Computed values

* YLa5O9 [Cm, monoclinic], neutral vacant La site (site 1 of 5), 45-atom supercell, referenced to the pure elements: PBE (remark: doubtful: it includes the strain energy of another functional's geometry) defect formation energy 12.13 eV
* Al2PtCo(1 1 0) surface [P4/mmm, tetragonal], thickness t = 8.5 Å: LDA near-Fermi-level density of states (DOS, window half-width ≈ 0.2 eV) 0.512 states/eV per atom, highest spin magnetic moment among all atomic sites 0.001 Bohr magnetons
* YLaP2O8 [I-4m2, tetragonal]: PBEsol average high-frequency dielectric constant 3.387, directionally averaged long-wavelength refractive index 1.840, linear birefringence (e-ray index minus o-ray index) 0.114
* Al2Ti [Fm-3m]: PBEsol near-Fermi-level density of states (DOS, window half-width ≈ 0.2 eV) 0.638 states/eV per atom, average vF 4.126 10⁵ m/s
* RhHfGe [P-62m, hexagonal]: PBEsol near-Fermi-level density of states (DOS, window half-width ≈ 0.4 eV) 0.584 states/eV per atom
* Al3LuO6 [Cm, monoclinic]: PBE avg. distance from Al to its 4 NNs 1.850 Å
* HfN (hafnium mononitride) [P6_3/mmc, hexagonal]: PET-OMat-S (machine-learned potential) E_f -1.77 eV/atom; vs lab value: HfN (B1, Fm-3m): formation enthalpy -88.2 kcal/mol (298 K)
* Co3NiAl4 [Im-3m]: PBEsol total magnetic moment per atom 0.09 Bohr magnetons per atom
* C (carbon), substitutional N atom in a sheet, substitution level 1/32: r2SCAN (remark: doubtful) WF 3.43 eV
* Co2NiSi6 [I4/mmm], (100) surface, 5.6 Å film: PBEsol (remark: doubtful: the cells may differ in a second way, such as a distortion that only some of them made, so their differences needn't come from the stated change) WF 4.87 eV
* ZnCd3S2Se2 [P1, triclinic], neutral vacant Zn site, supercell size: 32 atoms: PBE (remark: doubtful: the moment doesn't fit the electron count, so bands are partly filled on this k-mesh) theoretical max. energy gap near EF 0.980 eV, theoretical occupied-unoccupied gap 0.000 eV
* GaMg2Li(1 1 0) surface [Fm-3m, cubic], thickness t = 6.9 Å: r2SCAN WF 3.97 eV
* GeBiSb3Te7 [P3m1, trigonal], neutral native Ge interstitial, 36-atom supercell, referenced to the pure elements: PBE (remark: doubtful: it includes the strain energy of another functional's geometry) defect formation energy 1.50 eV
* PdPtSe4(0 1 0) surface [P2_1/c, monoclinic], thickness t = 8.9 Å: PBEsol ionization potential 4.78 eV
* FeSe (iron(II) selenide), 2D slab: LDA (remark: doubtful) WF 4.57 eV
* Ga2In2As3Sb [Pm, monoclinic]: PBEsol atomic volume 26.8 Å³ per atom